DFT results

crystal & space group & method & remark & energy of mixing from Ga4AlP2Sb3 and Ga4AlP2Bi3 in the Cm structure [meV/atom] \\
\hline
monoclinic Ga₄AlP₂BiSb₂ & No. 8 & DFT (LDA) & doubtful: it includes the strain energy of another functional's geometry & 3.297 \\